First-principles data

Cu2InO4 in R-3m by DFT (r2SCAN) → volume 11.3 Å³/atom
Ag3AuIn2Ga2Te8 in P2 by r²SCAN+rVV10 → shear modulus 16 GPa, Young's modulus 43 GPa
cubic Y$_3$InN in No. 221, (210)-oriented surface by DFT (r2SCAN) → surface energy 1.49 J/m2
Ba5Pd4Cu4 in Immm by phonons alone in r²SCAN, at 300 K → mean free path of electrons at 300 K in r2SCAN, with any correction for spin-orbit coupling 11.8 nm, phonon-limited resistivity at 300 K 29.41 μΩ cm
orthorhombic TaTe$_5$ in No. 63, (010)-oriented surface by r²SCAN+rVV10 → surface energy 0.15 J/m2
cubic bismuth tetroxide (BiO$_2$) in No. 225 by DFT (r2SCAN) → spin polarisation of the current, negative for the minority spin 0.00 %, lowest plasma frequency of any direction 3.49 eV, highest plasma frequency of any direction 3.49 eV, resistivity times mean free path 12.8 10⁻¹⁶ Ω m², resistivity times mean free path, along the best axis 12.8 10⁻¹⁶ Ω m², resistivity times mean free path, along the worst axis 12.8 10⁻¹⁶ Ω m²
cubic Na$_3$(CN$_2$)(N$_3$) in No. 221 by hybrid DFT (HSE06) → calculated least direct gap 4.06 eV
cubic nickel diphosphide in No. 205 by DFT (r2SCAN) → shear modulus 119 GPa, Young's modulus 285 GPa
hexagonal Li$_2$Pt$_3$ in No. 194 by DFT (r2SCAN) → formation energy -0.52 eV/atom
monoclinic CoSnNb$_2$O$_8$ in No. 12 by r²SCAN+U → bulk modulus 179 GPa
NaBiFeNbO6 in R3 by r²SCAN+U (remark: without LO-TO splitting) → highest zone-center phonon 809 cm-1
SrPdH6 in F-43m by hybrid DFT (HSE06) → calculated band gap 3.89 eV
tetragonal KCo$_2$As$_2$ in No. 139 by DFT (r2SCAN) → bulk modulus 54 GPa
Cu3Si in Pmmn, (201) surface by DFT (r2SCAN) → work function 4.63 eV
Be2SiCN4 in I-42m by DFT (r2SCAN) → bulk modulus 286 GPa
tetragonal Ti$_7$NbN$_8$SBr$_7$ in No. 99 by DFT (r2SCAN) → volume 21.6 Å³/atom